Computed values

r²SCAN run on tetragonal intermetallic TiNb (P4/mmm, #123) finished: lattice parameter a = 3.467 Å, unit-cell parameter c = 2.910 Å, D_calc = 6.683 g/cm^3, mean NN distance = 2.851 Å, minimum interatomic distance = 2.851 Å
rMS-RPBEl run on Ta6Cr5Mn (Immm), (001) surface, 13.0 Å film finished: DOS near E_F (about ±0.2 eV) = 1.071 states/eV per atom
BEEF-vdW run on monoclinic hafnium tantalum carbide (Hf2Ta4C5) (C2/m, #12), Si-on-C substitution (SiC) (next to 6 Hf), 1-in-15 replacement finished: DOS near E_F (about ±0.4 eV) = 0.339 states/eV per atom
r²SCAN run on intermetallic PdZn5, thin (010)-oriented layer, around 12 Å in thickness finished: work function Φ = 4.51 eV
HISS run on monoclinic In4Se3S (Pm, #6), 2D sheet, 1 monolayer (remark: doubtful) finished: electron affinity (EA) = 4.12 eV
r2SCAN+SOC run on monoclinic zirconium tantalum germanide (Zr2Ta3Ge4) (P21/c, #14), Sc-on-Ta substitution (ScTa) (14-fold site), 1-in-12 replacement (remark: doubtful: it includes the strain energy of another functional's geometry) finished: ΔE_sub = -0.82 eV
HSE06 run on monoclinic LaTlInBiSe4 (P2/m, #10) finished: computed band gap E_g = 0.66 eV
HSE06 run on SrHgO2 (R-3m) finished: computed band gap E_g = 3.89 eV